amorphous Al2O3 surface with an OH density of 7.2 nm⁻², reaction O-[C3H9Si]* + MoOF4 → O-MoOF3* + [C3H9Si]F at a full inhibitor layer of (dimethylamino)trimethylsilane (bound by SiMe3(NMe2) + H* → SiC3H9* + C2H7N; 2.7 per nm²), lateral cell area: 1.11 nm²; HSE06-D3(BJ)//r2SCAN+rVV10 (remark: not checked against measurements; one patch of a glass that a learned potential made; the slab has a lower form); ΔE, separated reactants → adsorbed products -1.40 eV; ΔE, separated reactants → separated products -0.99 eV
surface reaction RhH(CO)2_ads → Rh(CO)2_ads + H_ads on single-crystal Rh(111); r2SCAN+rVV10//rev-vdW-DF2 (remark: this method puts whole depositions too far uphill; the slab's lower magnetic state isn't used); reaction energy E_rxn, non-interacting separate adsorbates -0.15 eV
the reaction cyclo[CCCHCHCH]* → CHCHCCCH* on Co/Si-terminated CoSi(100); r2SCAN+rVV10//rev-vdW-DF2 (remark: not checked against measurements; the slab's lower magnetic state isn't used); reaction energy E_rxn, non-interacting separate adsorbates 0.00 eV
surface reaction cyclo[CH2CH2CH2CHCH](ads) → cyclo[CH2CH2CHCHCH](ads) + H(ads) on Ir(211); rev-vdW-DF2 (remark: not checked against measurements); reaction energy E_rxn, non-interacting separate adsorbates -0.68 eV
clean Mo(110), reaction NMe2* + H* → HNMe2 (ligand's removal by adsorbed hydrogen; following HNMe2 → NMe2* + H*), 1.12 nm² slab cell; rev-vdW-DF2//r2SCAN+rVV10 (remark: not checked against measurements); reaction energy to the separated products 2.10 eV
AlH(CH3)I* -> Al(CH3)I* + H* on γ-TiAl(110) with Al termination; r2SCAN+rVV10//rev-vdW-DF2 (remark: this method puts whole depositions too far uphill; the slab's lower magnetic state isn't used); reaction energy E_rxn, non-interacting separate adsorbates -0.54 eV
surface reaction MoOCl4* + SiH3* ⟶ MoOCl3* + SiH3Cl* on the Si-terminated tetragonal MoSi2(112) slab; optB88-vdW//rev-vdW-DF2 (remark: this method puts whole depositions too far uphill; the surface itself rearranges); reaction energy E_rxn, non-interacting separate adsorbates -0.09 eV
otherwise bare Si(001)-(2×1), reaction PH2* → PH* + H* (decomposition of an adsorbed fragment; the group's H moves to a surface Si atom that is three or more bonds from its site, and its P atom bonds to a surface Si atom that is bonded to its site) at neighbouring atoms of two dimers in one row (Si-PH2 and Si-H), 2.36 nm² slab cell; RPBE//r2SCAN+rVV10 (remark: not checked against measurements; a state with two lone dangling bonds may have a lower, spin-polarized form; the reference surface isn't in its lowest form); reaction energy ΔE -1.09 eV
formation of Me-amd* and O* from CH3NC(CH3)(O)NCH3* on the (10-15) surface of ruthenium, Me-amd: N,N'-dimethylacetamidinate; rev-vdW-DF2 (remark: not checked against measurements); reaction energy E_rxn, non-interacting separate adsorbates -1.36 eV
dissociation of adsorbed I2 into 2 I adatoms on the Si-terminated TaSi2(10-12) surface; optB88-vdW//rev-vdW-DF2 (remark: not checked against measurements; the surface itself rearranges); reaction energy E_rxn, non-interacting separate adsorbates -2.53 eV
GaN(0001) surface with 3/4 ML OH and 1/4 ML H2O atop the surface Ga atoms, etch step *Ga + *OH + HF(g) + H2O(g) → *Ga-F + H2O(g) + H2O(g) (HF turning OH into H2O, with H2O as the proton's relay), lateral cell area of 1.05 nm²; r2SCAN+rVV10 (remark: not checked against measurements; the polar slab has an unscreened field; the surface is metastable, as it has a lower form); E_rxn, isolated reactants to isolated products -0.26 eV; energy of the separated products relative to the separated reactants, at the most favourable site found -0.35 eV; reaction energy before product desorption, relative to the separated reactants -1.10 eV; total desorption energy of both volatile products 0.84 eV
reaction Mo((CH3)3CN)2(N(CH3)2)(NH)* + H* → Mo((CH3)3CN)2(NH)* + HN(CH3)2* on Mo/N-terminated β-Mo2N(001); rev-vdW-DF2 (remark: this method puts whole depositions too far uphill; the program warned about an electronic state); reaction energy E_rxn, non-interacting separate adsorbates 0.37 eV
non-crystalline SiCN hydrogenated to 39 at.% H (cell formula Si36N22C28H54), reaction Si-C + NH3 → Si-NH2 + H-C of one molecule with one Si-C bond, for one 1.85 Å bond taken as typical, with C (coordinated to 1 H and 3 Si, at 106°, 110° and 116° to the bond) displaced from the attacked Si (coordinated to 1 H, 1 N and 2 C); rev-vdW-DF2 on r2SCAN+rVV10 geometries (remark: the same calculation in r2SCAN+rVV10 missed its lab check on reaction energies; the glass is a bond-switching model); energy change on reaction, starting from the free gas and the gas-free glass (negative when favoured) 1.12 eV
the reaction C2H2* → CHC* + H* on Si/Ti-terminated Ti5Si3(0001); rev-vdW-DF2 (remark: not checked against measurements; the program warned about an electronic state); reaction energy E_rxn, non-interacting separate adsorbates -0.62 eV
clean bixbyite-type In2O3(111), etch step HF(g) → F (on 2 In) + H (on 1 O) (HF splitting its H-F bond, starting over In and O), periodic slab with a lateral area of 1.78 nm²; RPBE//r2SCAN+rVV10 (remark: not checked against measurements); reaction energy ΔE_r (product relative to isolated reactants) -1.47 eV
CCO* dissociation into CO* and C* on Pt(111); RPBE//rev-vdW-DF2 (remark: not checked against measurements); reaction energy E_rxn, non-interacting separate adsorbates -0.47 eV
CH3NH2(a) → CH3(a) + NH2(a), CoAl(110), Al/Co termination; optB88-vdW//rev-vdW-DF2 (remark: not checked against measurements); reaction energy E_rxn, non-interacting separate adsorbates -0.36 eV
the reaction Sc(CH3C(CH2)CH3)Cl2* → ScCl2* + CH3C(CH2)CH3* on Al/Sc-terminated Al3Sc(111); rev-vdW-DF2 (remark: this method puts whole depositions too far uphill); reaction energy E_rxn, non-interacting separate adsorbates 0.41 eV
dissociation of adsorbed CH3CH into adsorbed CH3C and H on the Ni/Si-terminated NiSi(111) surface; r2SCAN+rVV10//rev-vdW-DF2 (remark: not checked against measurements); reaction energy E_rxn, non-interacting separate adsorbates -0.01 eV
amorphous HfO2 surface with an OH density of 6.7 nm⁻², reaction Ru(chd)(CO)3 → Ru(chd)(CO)2* + CO (Ru(chd)(CO)3 = tricarbonyl(1,3-cyclohexadiene)ruthenium), lateral cell area: 1.19 nm²; rev-vdW-DF2//r2SCAN+rVV10 (remark: not checked against measurements; one patch of a glass that a learned potential made); ΔE, separated reactants → adsorbed products 0.36 eV; ΔE, separated reactants → separated products 0.51 eV; E_des of the gaseous product 0.15 eV
native oxide of molybdenum, modeled as amorphous MoO3 with 4.1 OH per nm², reaction MoOF4 → MoOF3* + F*, lateral cell area: 1.46 nm²; optB88-vdW//r2SCAN+rVV10 (remark: not checked against measurements; one patch of a glass that a learned potential made); ΔE, separated reactants → adsorbed products -0.75 eV
Cu2O(100) with 5.6 bridging OH/nm² (model of native copper oxide), reaction O-H* + HfCl4 → O-HfCl3* + HCl at a full inhibitor layer of butylphosphonic acid (bound by BuPO3H2 + OH* → PC4H10O3* + H2O; 5.6 per nm²), less one molecule per cell,, lateral cell area: 1.43 nm²; r2SCAN+rVV10 (remark: not checked against measurements; the reference layer relaxed to a lower form); ΔE, separated reactants → separated products -0.02 eV
amorphous SiO2 surface with an OH density of 4.1 nm⁻², reaction O-[C5H13O2Si]* + Mo(NtBu)2(NMe2)2 → O-Mo(NtBu)2(NMe2)* + [C5H13O2Si]NMe2 (Mo(NtBu)2(NMe2)2 = bis(tert-butylimido)bis(dimethylamido)molybdenum) at a full inhibitor layer of trimethoxy(propyl)silane (bound by Si(nPr)(OMe)3 + H* → SiC5H13O2* + CH4O; 2.8 per nm²), less one molecule per cell,, lateral cell area: 1.45 nm²; rev-vdW-DF2//r2SCAN+rVV10 (remark: not checked against measurements; one patch of a glass that a learned potential made; the slab has a lower form); ΔE, separated reactants → adsorbed products 1.23 eV
clean (100)-oriented TiN surface, reaction Ru(tmm)(CO)3 → Ru(tmm)(CO)2* + CO* (Ru(tmm)(CO)3 = tricarbonyl(trimethylenemethane)ruthenium) at a full inhibitor layer of methanethiol (bound by MeSH → CH3S* + ½ H2; 6.2 per nm²), less one molecule per cell,, lateral cell area: 1.78 nm²; rev-vdW-DF2//r2SCAN+rVV10 (remark: not checked against measurements; other bonds change too); ΔE, separated reactants → adsorbed products 0.91 eV
the reaction Ta(NH)F* → TaF* + NH* on N-terminated ε-TaN(10-11); rev-vdW-DF2 (remark: this method puts whole depositions too far uphill); reaction energy E_rxn, non-interacting separate adsorbates 0.22 eV
the reaction Co(CH2CHCH2)* + O* → Co(CH2CHCH)* + OH* on Co(0001); optB88-vdW//rev-vdW-DF2 (remark: this method puts whole depositions too far uphill); reaction energy E_rxn, non-interacting separate adsorbates 0.28 eV
Si(110) (rest of the surface covered with H), reaction CH3* + H* → CH4(g) (recombinative desorption) at two top atoms that surface each other across a trough (Si-CH3 and Ge-H), periodic cell with a 1.25 nm² cross section; HSE06-D3(BJ)//r2SCAN+rVV10 (remark: not checked against measurements); reaction energy to the separated products 1.75 eV; reaction energy (to the adsorbed products, before desorption) 1.62 eV; E_des of the gas-phase product 0.13 eV
CH3NH2* -> CH2NH2* + H* on PtSi(011) with Si termination, in the b < a < c setting; RPBE//rev-vdW-DF2 (remark: not checked against measurements); reaction energy E_rxn, non-interacting separate adsorbates -0.01 eV
clean Si(001)-2×1, strained by +3.0% in its plane, with its top layer of As, reaction 2 As (top layer) → As2(g) + a dimer vacancy (desorption of a group V dimer) at the two atoms of one dimer (bare As and bare As), 2.51 nm² slab cell; RPBE//r2SCAN+rVV10 (remark: not checked against measurements; for the first to leave a perfect terrace); reaction energy to the separated products 5.26 eV
reaction Ni(CH3CH(CH2)CH3)(tmeda)Cl* + H* → Ni(tmeda)Cl* + CH3CH(CH3)CH3* on Al/Ni-terminated NiAl(110), tmeda: tetramethylethylenediamine; RPBE//rev-vdW-DF2 (remark: this method puts whole depositions too far uphill); reaction energy E_rxn, non-interacting separate adsorbates -1.44 eV
reaction Al(CH3)2(Cp)* → Al(CH3)2* + (Cp)* on Al-terminated θ-CuAl2(001); rev-vdW-DF2 (remark: this method puts whole depositions too far uphill); reaction energy E_rxn, non-interacting separate adsorbates -0.27 eV
reaction SiCl* + H* → HCl* + Si* on Si-terminated ZrSi2(021) (axes c < a < b); RPBE//rev-vdW-DF2 (remark: not checked against measurements); reaction energy E_rxn, non-interacting separate adsorbates 1.69 eV